DFT results

formula & space group & functional & anisotropic Migdal–Eliashberg critical temperature Tc (r²SCAN, SOC-corrected where applicable) [K] \\
\hline
Nb4AlC3 & P63/mmc & anisotropic Eliashberg theory in r²SCAN & 0.4 \\